Simulation summary

r²SCAN predicts that the Σ51 (117)[1-10] symmetric tilt grain boundary in fcc Ir has a d_min(Ir-Ir) of 2.55 angstrom.